Computed values

Al8SbAs7 (F-43m, no. 216), Sc_{Al}, ordered alloy, 16e site, CN = 4 (As), mean bond 2.48 Å / HSE / distance from the Sc atom to its nearest neighbour, As (charge 0): 2.61 Å / displacement of the Sc atom from the lattice site (charge 0): 0.04 Å